First-principles data

At the transition-state theory on rev-vdW-DF2//r2SCAN+rVV10 level, the reaction [C5H6O2]H* + Hf(NEtMe)4 → [C5H6O2]Hf(NEtMe)3* + HNEtMe (Hf(NEtMe)4 = tetrakis(ethylmethylamido)hafnium) at a full inhibitor layer of acetylacetone (enol) (bound by Hacac → C5H7O2* + ½ H2; 2.5 per nm²) on bare Ru(0001) (1.57 nm² cell, gas at 10 Pa) (remark: not checked against measurements; the top may be a constrained point on the way into the layer; with estimated vibrations) shows a log10 of the net rate per site in s⁻¹, ignoring competing reactions (150 °C) of -1.9, a log10 of the net rate per site in s⁻¹, ignoring competing reactions (250 °C) of -2.9 and a log10 of the net rate per site in s⁻¹, ignoring competing reactions (350 °C) of -3.5. According to transition-state theory on rev-vdW-DF2//r2SCAN+rVV10, the reaction O-H* + Si2Cl6 → O-Si(SiCl3)Cl2* + HCl on methylated amorphous SiO₂ with 2.8 Si-CH₃/nm² and 1.4 OH/nm² (model of SiOCH) (1.45 nm² cell, gas at 10 Pa) (remark: this method missed its lab check on sticking probabilities; one patch of a glass that a learned potential made; the slab may have a lower form) has a log10 of the net rate per site in s⁻¹, ignoring competing reactions (150 °C) of -6.3, a log10 of the net rate per site in s⁻¹, ignoring competing reactions (250 °C) of -5.5, a log10 of the net rate per site in s⁻¹, ignoring competing reactions (350 °C) of -4.9 and a log10 of the net rate per site in s⁻¹, ignoring competing reactions (450 °C) of -4.5. At the transition-state theory on optB88-vdW//r2SCAN+rVV10 level, the reaction Hf(NMe2)4 → Hf(NMe2)3* + NMe2* (Hf(NMe2)4 = tetrakis(dimethylamido)hafnium) at a full inhibitor layer of iodoethane (bound by EtI → C2H5* + I*; 2.7 per nm²) on bare Cu(111) (1.48 nm² cell, gas at 10 Pa) (remark: not checked against measurements; an unconfirmed saddle; the inhibitors move aside, over an unknown barrier; the product can fall back, so it assumes a further step that takes 1 s; with estimated vibrations) shows a log10 of the net rate per site in s⁻¹, ignoring competing reactions (150 °C) of -18.8, a log10 of the net rate per site in s⁻¹, ignoring competing reactions (250 °C) of -18.7 and a log10 of the net rate per site in s⁻¹, ignoring competing reactions (350 °C) of -18.7. According to transition-state theory on rev-vdW-DF2//r2SCAN+rVV10, the reaction N-H* + SiMe2(C2H4CF3)(NMe2) → N-SiMe2(C2H4CF3)* + HNMe2 (SiMe2(C2H4CF3)(NMe2) = (dimethylamino)dimethyl(3,3,3-trifluoropropyl)silane) on amorphous Si₃N₄ with surface densities of 4.3 NH₂ and 4.3 NH per nm² (1.16 nm² cell, gas at 10 Pa) (remark: this method missed its lab check on sticking probabilities; its edge-sharing tetrahedra may be unusually reactive; one patch of a glass that a learned potential made; the slab has a lower form) has a log10 of the net rate per site in s⁻¹, ignoring competing reactions (150 °C) of -11.5, a log10 of the net rate per site in s⁻¹, ignoring competing reactions (250 °C) of -10.0, a log10 of the net rate per site in s⁻¹, ignoring competing reactions (350 °C) of -9.0 and a log10 of the net rate per site in s⁻¹, ignoring competing reactions (450 °C) of -8.3.